Simulation summary

(20-1)-oriented Zn3Ga10GeAs14 surface (C2) by DFT (r2SCAN) -> surface energy 0.71 J/m²